DFT results

Q: What does PBEsol give for monoclinic Ga4NP2As in Cm?
A: The energy of formation is -0.29 eV per atom.

Task: estimate the PBEsol result for Y3SeP2 in Immm.
Answer: bulk modulus 91 GPa